Simulation summary

crystal	symmetry	method	computed E_g^dir [eV]
Zn2SeCl2	P-3m1, trigonal	r²SCAN+D3(BJ)	1.932